At the DFT-r2SCAN level, an O atom (bonded to 4 In; 3.14 Å from the defect) at an O vacancy (charge +2; the missing O was bonded to 3 In and 1 Ga; nearest metals Ga at 2.0 Å, In at 2.3 Å, In at 2.7 Å, In at 2.8 Å and In at 3.1 Å) in amorphous In-Ga oxide (In:Ga = 3:1) (remark: not checked against measurements; a learned potential made the glass; without the cell's charged background, about 0.2 eV higher per unit of positive charge; with the core hole its sign may differ) shows an initial-state ΔBE(O 1s) vs. the O mean in the defect-free film of 0.38 eV and an initial-state oxygen 1s core-electron binding energy minus that of the same atom without the defect of -0.03 eV.
According to DFT-r2SCAN, an O atom (bonded to 1 In, 2 Ga and 1 Zn; 3.14 Å from the defect) at an O vacancy with one H 2.3 Å away (charge -1; as H on metal; the missing O was bonded to 2 In and 2 Ga; the metals nearest to the vacant site are In at 1.8 Å, Ga at 2.2 Å, In at 2.4 Å, Ga at 2.4 Å and In at 2.8 Å) in amorphous In-Ga-Zn-O (In:Ga:Zn = 3:2:1) (remark: not checked against measurements; a learned potential made the glass; metals trap two of the electrons, and in HSE06 such forms are almost never as stable as charge +1; without the cell's charged background, about 0.2 eV higher per unit of positive charge; with the core hole its sign may differ) has an initial-state ΔBE(O 1s) vs. the O mean in the defect-free film of -0.54 eV and an initial-state oxygen 1s core-electron binding energy minus that of the same atom without the defect of 0.06 eV.
At the DFT-r2SCAN level, an O atom (bonded to 2 In and 1 Ga; 2.68 Å from the defect) at an O vacancy holding one H (charge +1; as H on metal; the missing O was bonded to 3 In and 1 Ga; nearest metals Ga at 1.9 Å, In at 2.3 Å, In at 2.6 Å, In at 2.7 Å and Ga at 3.6 Å) in amorphous indium-gallium oxide (1:1 In:Ga) (remark: not checked against measurements; a learned potential made the glass; without the cell's charged background, about 0.2 eV higher per unit of positive charge; with the core hole its sign may differ) shows an initial-state ΔBE(O 1s) vs. the O mean in the defect-free film of -0.19 eV and an initial-state oxygen 1s core-electron binding energy minus that of the same atom without the defect of 0.17 eV.
At the DFT-r2SCAN level, an O atom (bonded to 4 In; 3.16 Å from the defect) at interstitial H (charge +1; as a hydroxyl; nearest metals Zn at 2.4 Å, Zn at 2.6 Å, In at 2.7 Å, In at 2.9 Å and In at 2.9 Å) in amorphous indium-zinc oxide (2:1 In:Zn) (remark: not checked against measurements; a learned potential made the glass; without the cell's charged background, about 0.2 eV higher per unit of positive charge; with the core hole its sign may differ) shows an initial-state ΔBE(O 1s) vs. the O mean in the defect-free film of 0.48 eV and an initial-state oxygen 1s core-electron binding energy minus that of the same atom without the defect of -0.09 eV.
At the DFT-r2SCAN level, an O atom (bonded to 3 Ga; 3.17 Å from the defect) at an O vacancy (charge 0; the missing O was bonded to 2 Ga and 1 Zn; nearest metals Zn at 1.4 Å, Ga at 1.7 Å, Ga at 3.0 Å, Ga at 3.1 Å and Ga at 3.4 Å) in amorphous gallium-zinc oxide (1:1 Ga:Zn) (remark: not checked against measurements; a learned potential made the glass; with the core hole its sign may differ) shows an initial-state ΔBE(O 1s) vs. the O mean in the defect-free film of -0.03 eV and an initial-state oxygen 1s core-electron binding energy minus that of the same atom without the defect of -0.33 eV.
According to DFT-r2SCAN, an O atom (bonded to 1 In, 2 Ga and 1 Zn; 3.93 Å from the defect) at interstitial H (charge +1; as a hydroxyl; nearest metals Ga at 2.4 Å, Ga at 2.5 Å, Zn at 2.9 Å, In at 3.1 Å and Ga at 3.2 Å) in amorphous In-Ga-Zn oxide (In:Ga:Zn = 1:2:1) (remark: not checked against measurements; a learned potential made the glass; without the cell's charged background, about 0.2 eV higher per unit of positive charge; with the core hole its sign may differ) has an initial-state ΔBE(O 1s) vs. the O mean in the defect-free film of 0.12 eV and an initial-state oxygen 1s core-electron binding energy minus that of the same atom without the defect of 0.03 eV.
At the DFT-r2SCAN level, an O atom (bonded to 4 Zn; 3.09 Å from the defect) at interstitial H (charge -1; as H on metal; nearest metals Zn at 1.9 Å, In at 1.9 Å, Zn at 2.2 Å, Zn at 2.5 Å and Zn at 3.2 Å) in amorphous In-Ga-Zn-O (In:Ga:Zn = 1:1:4) (remark: not checked against measurements; a learned potential made the glass; usually not the lowest form at this charge; includes a lasting rearrangement of the glass; without the cell's charged background, about 0.2 eV higher per unit of positive charge; with the core hole its sign may differ) shows an initial-state ΔBE(O 1s) vs. the O mean in the defect-free film of -0.24 eV and an initial-state oxygen 1s core-electron binding energy minus that of the same atom without the defect of -0.10 eV.
According to DFT-r2SCAN, an O atom (of a hydroxyl; neighbours Zn at 1.98 Å (which has 4 O), Zn at 2.10 Å (3 O), In at 2.54 Å (6 O); H at 0.966 Å; 0.97 Å from the defect) at interstitial H (charge -1; as a hydroxyl; nearest metals Zn at 2.6 Å, Zn at 2.7 Å, In at 3.0 Å, Ga at 3.5 Å and In at 3.8 Å) in low-density a-InGaZnO4 model with ρ = 4.75 g·cm⁻³ (remark: not checked against measurements; a learned potential made the glass; the structure isn't a minimum in HSE06; metals trap two of the electrons, and in HSE06 such forms are almost never as stable as charge +1; includes a lasting rearrangement of the glass; without the cell's charged background, about 0.2 eV higher per unit of positive charge; with the core hole its sign may differ) has an initial-state ΔBE(O 1s) vs. the O mean in the defect-free film of 0.65 eV and an initial-state oxygen 1s core-electron binding energy minus that of the same atom without the defect of 0.75 eV.
According to DFT-r2SCAN, an O atom (bonded to 4 In; 2.37 Å from the defect) at interstitial H (charge +1; as a hydroxyl; nearest metals In at 2.5 Å, Ga at 2.6 Å, In at 2.6 Å, Ga at 2.8 Å and In at 2.8 Å) in amorphous indium-gallium oxide (2:1 In:Ga) (remark: not checked against measurements; a learned potential made the glass; without the cell's charged background, about 0.2 eV higher per unit of positive charge; with the core hole its sign may differ) has an initial-state ΔBE(O 1s) vs. the O mean in the defect-free film of 0.12 eV and an initial-state oxygen 1s core-electron binding energy minus that of the same atom without the defect of 0.07 eV.
At the DFT-r2SCAN level, an O atom (bonded to 2 In, 1 Ga and 1 Zn; 3.99 Å from the defect) at interstitial H (charge -1; as a hydroxyl; nearest metals Zn at 2.2 Å, In at 2.4 Å, In at 2.6 Å, Zn at 2.7 Å and Zn at 2.8 Å) in amorphous In-Ga-Zn oxide (In:Ga:Zn = 2:1:3) (remark: not checked against measurements; a learned potential made the glass; it may ionize in a larger cell; metals trap two of the electrons, and in HSE06 such forms are almost never as stable as charge +1; without the cell's charged background, about 0.2 eV higher per unit of positive charge; with the core hole its sign may differ) shows an initial-state ΔBE(O 1s) vs. the O mean in the defect-free film of 0.04 eV and an initial-state oxygen 1s core-electron binding energy minus that of the same atom without the defect of -0.31 eV.
According to DFT-r2SCAN, an O atom (bonded to 1 In and 2 Ga; 2.79 Å from the defect) at interstitial H (charge -1; as a hydroxyl; nearest metals Ga at 2.4 Å, In at 2.6 Å, Ga at 2.6 Å, Ga at 2.9 Å and In at 3.2 Å) in amorphous In-Ga oxide (In:Ga = 1:5) (remark: not checked against measurements; a learned potential made the glass; metals trap two of the electrons, and in HSE06 such forms are almost never as stable as charge +1; includes a lasting rearrangement of the glass; without the cell's charged background, about 0.2 eV higher per unit of positive charge; with the core hole its sign may differ) has an initial-state ΔBE(O 1s) vs. the O mean in the defect-free film of 0.02 eV and an initial-state oxygen 1s core-electron binding energy minus that of the same atom without the defect of 0.19 eV.
According to DFT-r2SCAN, an O atom (bonded to 2 Ga and 1 Zn; 2.58 Å from the defect) at an O vacancy with one H 2.6 Å away (charge -1; as H on metal; the missing O was bonded to 3 Ga; the metals nearest to the vacant site are Ga at 1.4 Å, Ga at 1.6 Å, Ga at 2.2 Å, Ga at 3.4 Å and Zn at 3.4 Å) in amorphous gallium-zinc oxide (2:1 Ga:Zn) (remark: not checked against measurements; a learned potential made the glass; metals trap two of the electrons; without the cell's charged background, about 0.2 eV higher per unit of positive charge; with the core hole its sign may differ) has an initial-state ΔBE(O 1s) vs. the O mean in the defect-free film of -0.22 eV and an initial-state oxygen 1s core-electron binding energy minus that of the same atom without the defect of -0.92 eV.